We ran PBEsol on Zr2VW3 (P4/mmm) and found that its bulk modulus K is 191 GPa. When cubic Ag (metallic silver) (Im-3m, No. 229) is calculated with LDA, the mean density of states in a window of roughly ±0.2 eV centred on EF is 0.287 states/eV per atom and the average band velocity magnitude at EF is 13.63 10⁵ m/s. We ran PBEsol on orthorhombic In4AuLiBa2 (Amm2, No. 38) and found that its mean density of states in a window of roughly ±0.2 eV centred on EF is 0.539 states/eV per atom. We ran HSE06 on orthorhombic SnLa3Mg2 (Cmmm, No. 65) (-1.2% uniaxial strain along [010]) and found that its calculated bandgap is 0.00 eV. When MoRh6Sn (P4/mmm) (-2% biaxial strain in the (001) plane) is calculated with SevenNet-0 (machine-learned potential), the strain energy is 9.178 meV atom⁻¹ and the half-trace of the in-plane stress tensor (compression negative) is -5.170 GPa. We ran r2SCAN+D3(BJ) on triclinic C4H12F4O2Te2Sn2 (P-1, No. 2) and found that its direction-averaged hole mass mh (harmonic mean) is 3.923 m0. When cubic NbCrBa2O6 (Fm-3m, No. 225) (+0.8% uniaxial strain along [111]) is calculated with r2SCAN+rVV10 (remark: not the ground state; doubtful), the direction-averaged hole mass mh (harmonic mean) is 2.892 m0. We ran r2SCAN+D3(BJ) on trigonal Pt4TiS4Se6 (P3m1, No. 156) (+4.5% shear strain between [1-100] and [0001]) and found that its avg. NN distance rNN is 2.462 Å, its shortest center-to-vertex distance in the S coordination polyhedron is 2.400 Å and its first-shell S bond distance (max.) is 2.448 Å. When tetragonal Al3GaPd4La2 (P-4m2, No. 115) (-3.6% uniaxial strain along [001]) is calculated with MS-PBEl (remark: doubtful), the mean density of states in a window of roughly ±0.2 eV centred on EF is 0.588 states/eV per atom and the strain energy is 4.685 meV atom⁻¹. When orthorhombic Ru4Fe5Si3 (Imm2, No. 44) is calculated with PBEsol+DMFT, the largest persistent d-electron local moment in the paramagnet is 2.593 μB and the maximum instantaneous local moment of a d shell is 2.804 μB. When MnNi5Cu6 (Immm) (at 9 GPa) is calculated with r2SCAN, the calculated bandgap is 0.00 eV. We ran PET-OMat-S (machine-learned potential) on tetragonal GaCo2Hf (P42/mmc, No. 131) and found that its cell volume per atom is 13.9 Å³ per atom. We ran SevenNet-0 (machine-learned potential) on monoclinic Y2Li2SiS6 (Cc, No. 9) (remark: without LO-TO splitting) and found that its maximum zone-center phonon frequency (no LO-TO splitting) is 506 cm^-1. We ran PBEsol on cubic PdPtFe4 (F-43m, No. 216) (+1% uniaxial strain along [001]) and found that its strain energy is 0.804 meV atom⁻¹ and its uniaxial stress (+ tensile, − compressive) is 2.122 GPa. We ran PBEsol on cubic Ir2MnGe (Fm-3m, No. 225) and found that its heat of formation is -0.14 eV/atom. We ran PBEsol on rhombohedral LiSr2O2I (R-3m, No. 166) and found that its average electron effective mass is 0.42 m0.